According to r2SCAN, monoclinic C4 Mn17 Si2 (space group P2₁/m) has an enthalpy of formation of -0.09 eV per atom. According to r2SCAN, cubic Bi1 Ho1 Pd1 (space group F4̄3m) has an enthalpy of formation of -1.06 eV per atom. At the r2SCAN level, tetragonal K1 Np1 O4 Sr1 (space group I4mm) shows an enthalpy of formation of -2.98 eV per atom. According to r2SCAN, Ca3Pd4As4 (space group Pmmm) has an enthalpy of formation of -0.96 eV per atom. According to r2SCAN, trigonal Ni2 Rh1 Zn6 (space group P3̄m1) has an enthalpy of formation of -0.21 eV per atom. At the r2SCAN+rVV10 level, monoclinic Au1 F12 P2 Sb1 (space group P2₁/c) shows an enthalpy of formation of -2.43 eV per atom. At the r2SCAN+rVV10 level, monoclinic Er1 In3 Tb2 Te6 (space group C2/m) shows an enthalpy of formation of -1.14 eV per atom. At the r2SCAN+rVV10 level, rhombohedral Cl8 Mg1 Rb3 Tl3 (space group R3̄m) shows an enthalpy of formation of -1.81 eV per atom. According to r2SCAN, monoclinic Ga2 P2 Sr1 (space group P2/m) has an enthalpy of formation of -0.80 eV per atom. According to r2SCAN+rVV10, monoclinic Li₃CmI₆ (space group C2) has an enthalpy of formation of -1.43 eV per atom. At the r2SCAN level, orthorhombic Bi1 F11 Y2 (space group Ibam) shows an enthalpy of formation of -3.32 eV per atom. According to r2SCAN+rVV10, CsAt2F (space group P4/mmm) has an enthalpy of formation of -1.44 eV per atom. At the r2SCAN level, Y3AgIn5 (space group P-62m) shows an enthalpy of formation of -0.57 eV per atom. At the r2SCAN level, orthorhombic Al1 Ba2 Cu1 (space group Amm2) shows an enthalpy of formation of -0.10 eV per atom. According to r2SCAN, hexagonal Al5 Sr1 (space group P6/mmm) has an enthalpy of formation of -0.15 eV per atom. According to r2SCAN+U, hexagonal Fe3 Li2 O8 Sb1 (space group P6₃mc) has an enthalpy of formation of -1.85 eV per atom.